A Se-on-As substitution (Se_As) (site 2 of 2) in In7As2Sb5 (#1) (site fraction 1/4) was studied in DFT (r2SCAN), where its a equals 4.588 Å, its lattice constant b equals 10.18 Å, its lattice parameter c equals 11.18 Å, its average bond length at the dopant site (4 nearest neighbors) equals 2.792 Å and its relative change in volume per atom equals 1.208 %.
Within DFT-PBEsol, a (100)-oriented surface of hafnium molybdenum nitride HfMoN2 (#62) (slab thickness = 5.4 Å) is found to have a specific surface energy of 3.0 J m⁻².
A neutral C monovacancy (V_C) (site 3 of 3) in GeSi2C3 (#8) (54-site supercell, all Δμ = 0 relative to the elemental phases) was studied in MACE-MPA-0+D3(BJ) (machine-learned potential), where its E_f equals 0.7 eV.
Within r2SCAN+rVV10, Al3BN2P2 (#156) is found to have a D(E) averaged from about 0.4 eV below to about 0.4 eV above EF of 0.043 states/eV per atom.